## BeCuInMgTe4 [I-4, tetragonal]
HSE06 results
theoretical band gap: 1.54 eV

## HfGaGe [Cmcm], (010) surface
PET-MAD, on structures that it relaxed and DFT didn't results
remark: on (010), next to Ge and Hf
energy of H2's fragments side by side by a learned potential, which relaxed the structures: 0.12 eV

## CHfN3Zr3 [Pm-3m, cubic]
r2SCAN results
energy of formation: -1.72 eV/atom

## As2Se3 [Pna21]
HSE06 results
theoretical least direct gap: 2.45 eV
theoretical band gap with spin-orbit coupling: 2.20 eV
measured: As2Se3 (amorphous): optical gap = 1.76 eV (298 K, Tauc gap); As2Se3 (phase not stated): smallest direct gap = 2.2 eV (single crystal, optical absorption and photoconduction)

## scandium nickel germanide (ScNi6Ge4) [P-6m2, hexagonal], C interstitial (C(i))
r2SCAN results
binding energy of one added C atom: -2.60 eV
volume that one added C atom takes up: 7.9 Å³
change of the cell's net moment with one C atom added: 0.00 μB

## Mg-Rh-Ga compound MgRh3Ga2 [P-3m1, trigonal]
r2SCAN results
density: 9.52 g/cm³
energy above competing phases: -14 meV/atom
cohesive energy: 4.73 eV/atom
states at Fermi level: 0.21 per eV per atom

## yttrium oxide (Y3O2) [P-3m1, trigonal]
r2SCAN results
surface energy of the lowest termination of the easiest face: 0.77 J/m²
work function of the lowest termination of the easiest face: 2.51 eV

## Be24Hf6O42Pb5Sr [P31m, trigonal]
r2SCAN results
net moment: 0.00 μB/atom

## Hf2Co [Fd-3m]
r2SCAN results
density: 12.91 g/cm³
energy above competing phases: 85 meV/atom
cohesive energy: 6.01 eV/atom
states at Fermi level: 0.80 per eV per atom

## yttrium oxytelluride [I4/mmm, tetragonal], (001) slab
r2SCAN+D4 results
remark: may be polar
surface energy: 1.79 J/m2

## magnesium aluminum phosphide (Mg9Al2P8) [Cc, monoclinic]
r2SCAN results
energy of formation: -0.72 eV/atom

## Ni2TaAl [Fm-3m]
RPA on RPBE's orbitals, for r2SCAN's lowest face results
surface energy by the RPA: 2.33 J/m²

## gold aluminum telluride (AuAlTe2) [Ibam, orthorhombic]
HSE06 results
theoretical band gap: 1.43 eV

## beta-germanium diselenide [P21/c, monoclinic]
HSE06 results
theoretical least direct gap: 2.44 eV
theoretical band gap with spin-orbit coupling: 2.38 eV
measured: band gap = 2.5 eV (crystalline)

## VN [P63/mmc], (10-10) surface
r2SCAN results
surface energy: 2.47 J/m2

## yttrium chromium oxide (Y7Cr8O24) [Cm, monoclinic]
r2SCAN results
energy of formation: -3.04 eV/atom

## Mg3W4O16 [P1]
r2SCAN+U results
volume: 11.7 Å³/atom

## Y2AlN3 [Pnma], (013) surface
r2SCAN results
surface energy: 1.26 J/m2

## Co5Ni3 [Cmmm]
r2SCAN results
bulk modulus: 219 GPa

## thallium difluorophosphate [Cmcm, orthorhombic], (101) slab
r2SCAN+rVV10 results
remark: perhaps lowered by a distortion
surface energy: 0.34 J/m2

## B2CMn2Th [I4/mmm, tetragonal], (110) slab
r2SCAN results
surface energy: 1.74 J/m2

## CaAu2AsTe [P3m1]
r2SCAN results
energy of formation: -0.56 eV/atom

## BaSc12Al6N9 [P-31m]
r2SCAN results
density: 3.46 g/cm³
energy above competing phases: 134 meV/atom
cohesive energy: 5.55 eV/atom
states at Fermi level: 0.32 per eV per atom

## F12K8MgO3TaTl3 [I4mm, tetragonal]
r2SCAN results
net moment: 0.00 μB/atom